Calculated properties

crystal & method & remark & log10(J_tunnel) at VBR [A/cm²] \\
\hline
BP (3C polytype, 12 µm layer, dopant conc. 2E+15 cm⁻³) & Band-to-band tunnelling model with HSE06 gap and PBE momentum matrix elements & an upper limit & -20 \\
1.15 µm of AlGaAsP, doped to 1e15 cm⁻³ & VASP (PBE) & an upper limit & -20 \\
0.5 µm, 1×10¹⁵ cm⁻³ doped AlGaAs2 layer & VASP (mBJ) & an upper limit & -20 \\
1.1 µm of Ga2AsP, doped to 1e15 cm⁻³ & VASP (mBJ) & an upper limit & -20 \\
20 µm of 2H-Al2AsP, doped to 4e15 cm⁻³ & VASP (PBE) & an upper limit & -20 \\
1 µm, 2×10¹⁵ cm⁻³ doped In2AsP layer & band-to-band tunnelling in the simulated diode, from HSE06-matched PBE bands & - & -0.636 \\
0.5 µm, 1×10¹⁵ cm⁻³ doped In4AsP3 layer & band-to-band tunnelling in the simulated diode, from HSE06-matched PBE bands & - & -4.68 \\
AlInAs2 film of thickness 0.5 µm and doping density 5 × 10^16 cm^-3 & band-to-band tunnelling in the simulated diode, from HSE06-matched PBE bands & - & -6.74 \\
BN (3C polytype, 14 µm layer, dopant conc. 2E+15 cm⁻³) & VASP (PBE) & an upper limit & -20 \\
20 µm of 2H-AlGaN2, doped to 1.2e16 cm⁻³ & Band-to-band tunnelling model with HSE06 gap and PBE momentum matrix elements & - & -15.5 \\
0.8 µm, 5×10¹⁵ cm⁻³ doped AlAs layer & VASP (PBE) & an upper limit & -20 \\
1.15 µm, 1×10¹⁵ cm⁻³ doped Al3InAs4 layer & VASP (mBJ) & an upper limit & -20 \\
BAs (2H polytype, 20 µm layer, dopant conc. 3.7E+15 cm⁻³) & Band-to-band tunnelling model with HSE06 gap and PBE momentum matrix elements & an upper limit & -20 \\
1 µm, 1×10¹⁵ cm⁻³ doped AlInP2 layer & VASP (mBJ) & an upper limit & -20 \\
layer of lonsdaleite-structure carbon of thickness 10 µm containing 2×10¹⁵ dopant atoms per cm³ & Band-to-band tunnelling model with HSE06 gap and PBE momentum matrix elements & an upper limit & -20 \\
0.65 µm, 1×10¹⁵ cm⁻³ doped Ga4As3P layer & VASP (mBJ) & an upper limit & -20 \\
Al3GaN4 (2H polytype, 10 µm layer, dopant conc. 8E+15 cm⁻³) & Band-to-band tunnelling model with HSE06 gap and PBE momentum matrix elements & - & -13.1 \\
BN (2H polytype, 9 µm layer, dopant conc. 2E+15 cm⁻³) & Quantum ESPRESSO (PBE) & an upper limit & -20 \\
0.6 µm, 1×10¹⁵ cm⁻³ doped GaAs layer & VASP (mBJ) & an upper limit & -20 \\
SiC (2H polytype, 20 µm layer, dopant conc. 2E+15 cm⁻³) & VASP (mBJ) & an upper limit & -20 \\
0.65 µm, 1×10¹⁵ cm⁻³ doped Al3InP4 layer & band-to-band tunnelling in the simulated diode, from HSE06-matched PBE bands & an upper limit & -20 \\
0.96 µm, 1×10¹⁵ cm⁻³ doped Al3GaAsSb3 layer & VASP (mBJ) & an upper limit & -20 \\
0.96 µm of Al2AsSb, doped to 1e15 cm⁻³ & band-to-band tunnelling in the simulated diode, from HSE06-matched PBE bands & an upper limit & -20 \\
20-micrometre-thick layer of 4H B2AsP containing 4 × 10¹⁵ dopant atoms per cubic centimetre & Quantum ESPRESSO (PBE) & an upper limit & -20 \\
1.1 µm, 1×10¹⁵ cm⁻³ doped AlP layer & VASP (PBE) & an upper limit & -20 \\
AlGaN2 (3C polytype, 20 µm layer, dopant conc. 4E+15 cm⁻³) & Band-to-band tunnelling model with HSE06 gap and PBE momentum matrix elements & - & -18.3 \\
InP film of thickness 0.5 µm and doping density 1 × 10^16 cm^-3 & band-to-band tunnelling in the simulated diode, from HSE06-matched PBE bands & - & -10.8 \\